Crystal, Symmetry, System, measured, Theory, Remark, Result
SrTiO3, "R-3c, no. 167", -, "SrTiO3 (Pm-3m): formation enthalpy -1672.4 kJ/mol, or -3.4666 eV/atom (298 K)", RPA@r2SCAN, -, ΔHf -3.41 eV per atom
ZnIr2Sn2, "P-3m1, no. 164", -, -, r²SCAN, -, lowest optical phonon frequency at Γ (imaginary shown as negative) 71.93 cm-1
Ba3SrAu2O4Br2, "Cm, no. 8", -, -, GGA-PBEsol, -, ΔHf -2.06 eV per atom
MgAgInSn, "Cm, no. 8", -, -, GGA-PBEsol, -, ΔHf -0.06 eV per atom
TiV2N, P4/nmm, -, -, GGA-PBEsol, -, K0 229 GPa
Lu2Mg, "P6_3/mmc, no. 194", -, -, SG4, -, ΔHf 0.05 eV per atom
CaHfPt2Al, I-4m2, -, -, r²SCAN, -, ΔHf -1.03 eV per atom
Ca4Sn2SeS7, "Pm, no. 6", -, -, GGA-PBEsol, -, volume per atom 22.6 Å³/atom
MgZnO2, "Pmn2_1, no. 31", +0.8% equibiaxial strain in (001), -, r2SCAN+D4, -, volume per atom 12.3 Å³/atom
Nb2Mn3Sn, "R-3m, no. 166", -, -, HISS, doubtful, volume per atom 17.8 Å³/atom
Cd2GeSiN4, I-4, -, -, LDA, -, mh* (harmonic average over directions) 1.008 m_0
Ra2LaMoO6, "Fm-3m, no. 225", -, -, r2SCAN-L, -, calculated electronic band gap 0.00 eV
In4SnO8, C2/m, -, -, GGA-PBEsol, doubtful, ⟨ε∞⟩ 4.631; n∞ (orientational average) 2.152
Ag2CuTaTe4, "P-42m, no. 111", at 1.5 GPa, -, vdW-DF2, -, volume per atom 32.3 Å³/atom
TaCoGe, "P4/nmm, no. 129", +1.5% uniaxial deformation along [001], -, r²SCAN, -, lowest optical phonon frequency at Γ (imaginary shown as negative) 90.70 cm-1
PtS, "P4_2/m, no. 84", -, -, SevenNet-l3i5 (machine-learned potential), -, lowest optical phonon frequency at Γ (imaginary shown as negative) 70.26 cm-1
CsRbV2N4, "F-43m, no. 216", +2% uniaxial deformation along [110], -, DD-RSH-CAM, -, calculated direct band gap 1.335 eV
BaAgSb, "P6_3/mmc, no. 194", -, -, r²SCAN, -, calculated electronic band gap 0.29 eV
high-temperature BaGeO3, -, -, BaGeO3 (hexagonal): density 4.73 g/cm³, r²SCAN, -, length of lattice vector a 4.625 angstrom; cell parameter along the b axis 5.735 angstrom; unit cell dimension c 12.88 angstrom; density 5.018 g/cm^3; average nearest-neighbor distance 1.923 angstrom; average nearest-neighbor distance around Ge (CN = 4) 1.764 angstrom
V3Mo5, "P4/mmm, no. 123", -1% equibiaxial strain in (001), -, HSE, -, electronic density of states near the Fermi level (within about 0.2 eV) 0.444 states/eV per atom; strain energy per atom 4.807 meV atom⁻¹; ⟨σ∥⟩ (tension positive) -5.610 GPa
Mo2Sn3Ge, "Fmm2, no. 42", at the lattice parameters of Mo2Sn3Pb, -, GGA-PBEsol, without LO-TO splitting, top zone-centre optical mode 209 cm-1
Pd2Tl3, "P-3m1, no. 164", -, -, r²SCAN, -, ΔHf -0.18 eV per atom
Cd2HgS2Te, "Imm2, no. 44", -, -, GGA-PBEsol, without LO-TO splitting, top zone-centre optical mode 262 cm-1
AgCuHfSe3, "Cmcm, no. 63", -, -, LDA, doubtful: it includes the strain energy of another functional's geometry, ΔHf -0.64 eV per atom
Ta4CoSi, "I422, no. 97", -0.8% uniaxial deformation along [110], -, PET-OMat-S (machine-learned potential), without LO-TO splitting, top zone-centre optical mode 413 cm-1
Zr2InN, "P6_3/mmc, no. 194", "under uniaxial strain of +1.5% in the [0001] direction, other dimensions fixed", -, HSE, -, calculated electronic band gap 0.00 eV
Sc3RhAl3Si2, P-62m, -, -, GGA-PBEsol, without LO-TO splitting, top zone-centre optical mode 387 cm-1
Mg2HgZn2Se5, "I-4m2, no. 119", -, -, r²SCAN, without LO-TO splitting, top zone-centre optical mode 334 cm-1
CaSnO3, "R-3, no. 148", -2% uniaxial deformation along [11-20], -, GGA-PBEsol, -, lowest optical phonon frequency at Γ (imaginary shown as negative) 151.2 cm-1
MgNi2In, "P4/mmm, no. 123", -, -, SOGGA, -, lowest optical phonon frequency at Γ (imaginary shown as negative) 94.47 cm-1
CsTlPdS2, Cm, -, -, HSE, -, highest phonon frequency at q = 0 for the cell used in the calculation 333.9 cm-1
orthorhombic BaSi2, -, -1% uniaxial deformation along [010], -, r²SCAN, doubtful, ⟨ε∞⟩ 10.32; n∞ (orientational average) 3.213